DFT results

| Formula | Case | Functional | Remark | Result |
|---|---|---|---|---|
| fragmentation of Rh(111)-bound BH₂OC(CF₃)(CHC(CF₃)(O)) into BH₂ and hexafluoroacetylacetonate (hfac) adsorbates | hfac: hexafluoroacetylacetonate | harmonic transition-state theory on RPBE//rev-vdW-DF2 | a bond is so stretched that an adsorbate may be little more than its pieces; the barrier may be far too high, as the path may not begin at the reactant's lowest pose | lg(k_fwd/s⁻¹) at 200 °C 4.5; lg(k_fwd/s⁻¹) at 300 °C 6.0; lg(k_fwd/s⁻¹) at 400 °C 7.0 |
| decomposition of adsorbed Co(CH₂CHCH₂)(CO) to adsorbed Co(CO) and adsorbed CH₂CHCH₂ on Co/Si-terminated CoSi(100) | - | harmonic transition-state theory on RPBE//rev-vdW-DF2 | the saddle has no imaginary mode on a rigid slab | lg(k_fwd/s⁻¹) at 200 °C 4.7; lg(k_fwd/s⁻¹) at 300 °C 6.3; lg(k_fwd/s⁻¹) at 400 °C 7.4; log10 of the reverse reaction rate per site in s⁻¹ at unit coverages and 300 °C 8.1 |
| N(CH₃)₂_ads + H₂O_ads → HN(CH₃)₂_ads + OH_ads over Mo(110) | - | harmonic transition-state theory on r²SCAN+rVV10//rev-vdW-DF2 | the same calculation in rev-vdW-DF2 missed its lab check on barriers | log10(k_f/s⁻¹) at 200 °C, per site at unit coverages 7.3; log10(k_f/s⁻¹) at 300 °C, per site at unit coverages 8.2; log10(k_f/s⁻¹) at 400 °C, per site at unit coverages 8.8; log10 of the reverse reaction rate per site in s⁻¹ at unit coverages and 300 °C 3.1 |
| reaction Ru(cyclo[C(CHCH3)CHCHCHCH])(EtCp)* → Ru(EtCp)* + cyclo[C(CHCH3)CHCHCHCH]* on Ru(10-11) | - | harmonic transition-state theory on r²SCAN+rVV10//rev-vdW-DF2 | the same calculation in rev-vdW-DF2 missed its lab check on barriers; close to its periodic image, so may depend on the cell's size; no saddle, and the path may rise further | lg(k_fwd/s⁻¹) at 200 °C -0.6; lg(k_fwd/s⁻¹) at 300 °C 1.9; lg(k_fwd/s⁻¹) at 400 °C 3.7; log10 of the reverse reaction rate per site in s⁻¹ at unit coverages and 300 °C -5.0 |
| the reaction Sc(Me-amd)(Cp)* → Sc(Me-amd)* + (Cp)* on Al/Sc-terminated Al3Sc(111) | Me-amd: N,N'-dimethylacetamidinate | harmonic transition-state theory on rev-vdW-DF2 | this method missed its lab check on barriers; DFT didn't follow the whole path | lg(k_fwd/s⁻¹) at 200 °C -1.8; lg(k_fwd/s⁻¹) at 300 °C 0.8; lg(k_fwd/s⁻¹) at 400 °C 2.7; log10 of the reverse reaction rate per site in s⁻¹ at unit coverages and 300 °C 6.9 |
| splitting of chemisorbed MoO₂Br₂ into adsorbed MoOBr₂ and an oxygen adatom on Si-terminated MoSi₂(112) with the tetragonal structure | - | harmonic transition-state theory on rev-vdW-DF2 | this method missed its lab check on barriers | lg(k_fwd/s⁻¹) at 200 °C 9.8; lg(k_fwd/s⁻¹) at 300 °C 10.3; lg(k_fwd/s⁻¹) at 400 °C 10.7; log10 of the reverse reaction rate per site in s⁻¹ at unit coverages and 300 °C 5.5; log10 of the reactive uptake coefficient per gas-surface collision at T = 300 °C 0.0 |
| dissociation of adsorbed CH₂OH into adsorbed HCHO and H on the Al/Rh-terminated RhAl(110) surface | - | harmonic transition-state theory on rev-vdW-DF2 | this method missed its lab check on barriers | lg(k_fwd/s⁻¹) at 200 °C 9.4; lg(k_fwd/s⁻¹) at 300 °C 9.9; lg(k_fwd/s⁻¹) at 400 °C 10.4; log10 of the reverse reaction rate per site in s⁻¹ at unit coverages and 300 °C 5.8 |
| MoBr₂* + H* → MoBr* + HBr* on the Mo/N-terminated β-Mo₂N(001) surface | - | harmonic transition-state theory on optB88-vdW//rev-vdW-DF2 | the same calculation in rev-vdW-DF2 missed its lab check on barriers; the program warned about an electronic state; only an estimate, as no saddle converged | log10(k_f/s⁻¹) at 200 °C, per site at unit coverages -13.9; log10(k_f/s⁻¹) at 300 °C, per site at unit coverages -9.3; log10(k_f/s⁻¹) at 400 °C, per site at unit coverages -6.0; log10 of the reverse reaction rate per site in s⁻¹ at unit coverages and 300 °C 10.2 |
| reaction hfac* → CHC(CF3)O* + CF3CO* on Ir(111) | hfac: hexafluoroacetylacetonate | harmonic transition-state theory on RPBE//rev-vdW-DF2 | - | lg(k_fwd/s⁻¹) at 200 °C 12.4; lg(k_fwd/s⁻¹) at 300 °C 12.6; lg(k_fwd/s⁻¹) at 400 °C 12.7; log10 of the reverse reaction rate per site in s⁻¹ at unit coverages and 300 °C 2.6 |
| reaction Al(EtCp)Cl* → Al(EtCp)* + Cl* on Al/Co-terminated CoAl(110) | - | harmonic transition-state theory on RPBE//rev-vdW-DF2 | the barrier may be too low, as DFT didn't follow the whole path | lg(k_fwd/s⁻¹) at 200 °C -0.5; lg(k_fwd/s⁻¹) at 300 °C 1.8; lg(k_fwd/s⁻¹) at 400 °C 3.3; log10 of the reverse reaction rate per site in s⁻¹ at unit coverages and 300 °C -0.9 |
| CHC* → CH* + C* on Cu(111) | - | harmonic transition-state theory on RPBE//rev-vdW-DF2 | the saddle has no imaginary mode on a rigid slab | lg(k_fwd/s⁻¹) at 200 °C -17.2; lg(k_fwd/s⁻¹) at 300 °C -12.0; lg(k_fwd/s⁻¹) at 400 °C -8.4; log10 of the reverse reaction rate per site in s⁻¹ at unit coverages and 300 °C 9.8 |
| dissociation of adsorbed C₂H₆ into 2 adsorbed CH₃ on the Si-terminated NiSi₂(111) surface | - | harmonic transition-state theory on rev-vdW-DF2 | this method missed its lab check on barriers | lg(k_fwd/s⁻¹) at 200 °C -9.8; lg(k_fwd/s⁻¹) at 300 °C -5.9; lg(k_fwd/s⁻¹) at 400 °C -3.1; log10 of the reverse reaction rate per site in s⁻¹ at unit coverages and 300 °C -13.7; log10 of the reactive uptake coefficient per gas-surface collision at T = 300 °C -18.2 |
| reaction Co(Me-amd)* → Co(CH3NC(CH3)NCH2)* + H* on Co(0001) | Me-amd: N,N'-dimethylacetamidinate | harmonic transition-state theory on RPBE//rev-vdW-DF2 | - | lg(k_fwd/s⁻¹) at 200 °C 7.4; lg(k_fwd/s⁻¹) at 300 °C 8.5; lg(k_fwd/s⁻¹) at 400 °C 9.2; log10 of the reverse reaction rate per site in s⁻¹ at unit coverages and 300 °C 2.7 |
| the reaction Ta(NH2)Cl* → Ta(HCl)(NH)* on N-terminated ε-TaN(10-11) | - | harmonic transition-state theory on r²SCAN+rVV10//rev-vdW-DF2 | the same calculation in rev-vdW-DF2 missed its lab check on barriers | lg(k_fwd/s⁻¹) at 200 °C -18.8; lg(k_fwd/s⁻¹) at 300 °C -13.1; lg(k_fwd/s⁻¹) at 400 °C -9.1; log10 k_b(300 °C) in s⁻¹, backward reaction 7.4 |
| fragmentation of surface-bound SiCl₃N(C(CH₃)(NCH₃))(CH₃) into SiCl₃ and N,N'-dimethylacetamidinate (Me-amd) adsorbates on δ-Ni₂Si(100) with nickel termination (lattice constants b < a < c) | Me-amd: N,N'-dimethylacetamidinate | harmonic transition-state theory on optB88-vdW//rev-vdW-DF2 | the same calculation in rev-vdW-DF2 missed its lab check on barriers; a lower, chelated state may have been missed; DFT didn't follow the whole path; further bonds break past the saddle | lg(k_fwd/s⁻¹) at 200 °C 7.8; lg(k_fwd/s⁻¹) at 300 °C 8.5; lg(k_fwd/s⁻¹) at 400 °C 9.0 |
| the reaction CH2CH* → CH2C* + H* on Ni/Si-terminated NiSi(010) (axes b < a < c) | - | harmonic transition-state theory on optB88-vdW//rev-vdW-DF2 | the same calculation in rev-vdW-DF2 missed its lab check on barriers; the barrier may be too low, as DFT didn't follow the whole path | lg(k_fwd/s⁻¹) at 200 °C 3.2; lg(k_fwd/s⁻¹) at 300 °C 4.9; lg(k_fwd/s⁻¹) at 400 °C 6.1; log10 of the reverse reaction rate per site in s⁻¹ at unit coverages and 300 °C 3.3 |
| elementary step *SiHCl₃ → *SiHCl₂ + *Cl on the Si/Ti-terminated (131) facet of TiSi₂ (C54 structure, a < b < c) | - | harmonic transition-state theory on optB88-vdW//rev-vdW-DF2 | the same calculation in rev-vdW-DF2 missed its lab check on barriers | lg(k_fwd/s⁻¹) at 200 °C 10.8; lg(k_fwd/s⁻¹) at 300 °C 11.1; lg(k_fwd/s⁻¹) at 400 °C 11.4; log10 of the reverse reaction rate per site in s⁻¹ at unit coverages and 300 °C -7.9; log10 of the reactive uptake coefficient per gas-surface collision at T = 300 °C 0.0 |
| surface reaction Al(CH₃)₂* + Ti(CH₃)Cl₃* → Al(CH₃)₂Cl* + Ti(CH₃)Cl₂* on the Al-terminated γ-TiAl(110) surface | - | harmonic transition-state theory on r²SCAN+rVV10//rev-vdW-DF2 | the same calculation in rev-vdW-DF2 missed its lab check on barriers; the energy of spin polarization is rev-vdW-DF2's; only an estimate, as no saddle converged; the slab's lower magnetic state isn't used | log10(k_f/s⁻¹) at 200 °C, per site at unit coverages 7.8; log10(k_f/s⁻¹) at 300 °C, per site at unit coverages 8.5; log10(k_f/s⁻¹) at 400 °C, per site at unit coverages 9.0; log10 of the reverse reaction rate per site in s⁻¹ at unit coverages and 300 °C 9.6 |
| TiBr₄ + AlI₂ → AlBrI₂ + TiBr₃ reaction with all species adsorbed on Al-terminated Al₃Ti(110) | - | harmonic transition-state theory on optB88-vdW//rev-vdW-DF2 | the same calculation in rev-vdW-DF2 missed its lab check on barriers; the program warned about an electronic state; further bonds break past the saddle | log10(k_f/s⁻¹) at 200 °C, per site at unit coverages 9.8; log10(k_f/s⁻¹) at 300 °C, per site at unit coverages 10.3; log10(k_f/s⁻¹) at 400 °C, per site at unit coverages 10.7; log10 of the reverse reaction rate per site in s⁻¹ at unit coverages and 300 °C 10.8 |
| reaction Al(CH3CH(CH2)CH3)3Cl* + Cu* → Al(CH3CH(CH2)CH3)2Cl* + Cu(CH3CH(CH2)CH3)* on Al-terminated θ-CuAl2(001) | - | harmonic transition-state theory on rev-vdW-DF2 | this method missed its lab check on barriers; the surface itself rearranges; the saddle is only one stage's, and another may be higher; DFT didn't follow the whole path; the saddle is mainly another motion than the bond's breaking | log10(k_f/s⁻¹) at 200 °C, per site at unit coverages 8.6; log10(k_f/s⁻¹) at 300 °C, per site at unit coverages 9.4; log10(k_f/s⁻¹) at 400 °C, per site at unit coverages 10.0 |